DFT results

- amorphous SiO2 with 4.1 OH per nm², reaction O-H* + PCl3 → O-PCl2* + HCl, 1.45 nm² cell, gas at 10 Pa: transition-state theory on ωB97M-V//r²SCAN+rVV10 (remark: r2SCAN+rVV10 missed its lab check on sticking probabilities; one patch of a glass that a learned potential made; the slab has a lower form) log10 of the net turnover frequency in s⁻¹ at 150 °C, neglecting competing reactions -11.7, log10 of the net turnover frequency in s⁻¹ at 250 °C, neglecting competing reactions -9.4, log10 of the net turnover frequency in s⁻¹ at 350 °C, neglecting competing reactions -7.8, log10 of the net turnover frequency in s⁻¹ at 450 °C, neglecting competing reactions -6.6
- amorphous Si3N4 with 4.3 NH2 and 4.3 NH per nm², reaction RuO4 → RuO4* (in which the surface's Si-N bond parts) at a full inhibitor layer of butylamine (bound by BuNH2 → C4H11N*; 1.7 per nm²), 1.16 nm² cell, gas at 10 Pa: transition-state theory on HSE06-D3(BJ)//r²SCAN+rVV10 (remark: not checked against measurements; from a constrained structure, not a true saddle; its edge-sharing tetrahedra may be unusually reactive; one patch of a glass that a learned potential made; the adsorbed precursor is ionized, so this holds only at about one per cell; the final products' energy is unknown; the slab has a lower form; with estimated vibrations) log10 of the net turnover frequency in s⁻¹ at 150 °C, neglecting competing reactions -31.7, log10 of the net turnover frequency in s⁻¹ at 250 °C, neglecting competing reactions -25.0, log10 of the net turnover frequency in s⁻¹ at 350 °C, neglecting competing reactions -20.8
- bare (110) face of tungsten, reaction SiH2I2 → SiH2I* + I* at a full inhibitor layer of aniline (bound by aniline → C6H6N* + ½ H2; 2.0 per nm²), 1.48 nm² cell, gas at 10 Pa: transition-state theory on r²SCAN+rVV10 (remark: not checked against measurements; an upper limit; with estimated vibrations) log10 of the net turnover frequency in s⁻¹ at 250 °C, neglecting competing reactions 4.1, log10 of the net turnover frequency in s⁻¹ at 400 °C, neglecting competing reactions 4.1, log10 of the net turnover frequency in s⁻¹ at 550 °C, neglecting competing reactions 4.0
- bare (0001) face of ruthenium, reaction [C2H5S]* + Hf(NMe2)4 → NMe2* + [C2H5S]Hf(NMe2)3 (Hf(NMe2)4 = tetrakis(dimethylamido)hafnium) at a full inhibitor layer of ethanethiol (bound by EtSH → C2H5S* + ½ H2; 6.3 per nm²), 1.57 nm² cell, gas at 10 Pa: transition-state theory on rev-vdW-DF2//r²SCAN+rVV10 (remark: not checked against measurements; an inhibitor lifts off the surface, over an unknown barrier; from a constrained structure, not a true saddle; the final products' energy is unknown; with estimated vibrations) log10 of the net turnover frequency in s⁻¹ at 150 °C, neglecting competing reactions -57.9, log10 of the net turnover frequency in s⁻¹ at 250 °C, neglecting competing reactions -48.2, log10 of the net turnover frequency in s⁻¹ at 350 °C, neglecting competing reactions -41.5